With GGA-PBEsol, we obtain for a (11-20) film of BaSrCuGe (about 9 Å thick (on the ordered crystal's own axes), with La for the outermost Ba) a work function of 2.96 eV.
Calculations on tetragonal RuV7(100) (I4/mmm, no. 139) (6.3 Å thick film) with HSE06 yield a work function of 4.91 eV.
With HSE06, we obtain for monoclinic CuHf2Ge2(010) (C2/m, no. 12) (3.8 Å thick film) a work function of 4.41 eV.
With GGA-PBEsol, we obtain for a slab model of the (100) surface of Cu5NiPt4 (slab thickness of about 13 Å, indexed in the ordered cell, Cu atoms nearest the surface replaced with Co) a work function of 4.93 eV.
Calculations on orthorhombic RuB2(100) (4.3 Å thick film) with WC yield a work function of 4.98 eV.
Calculations on hexagonal ZnTi3N(10-10) (P63/mmc, no. 194) (9.8 Å thick film) with LDA yield a work function of 4.35 eV.
Calculations on trigonal Al2NbHf3(11-20) (P-3m1, no. 164) (9.5 Å thick film) with r2SCAN+D3(BJ) yield a work function of 4.38 eV.
With rVV10, we obtain for a nanosheet of monoclinic TaHf2Se3Te3 (Cm, no. 8) (2-layer) a work function of 4.82 eV.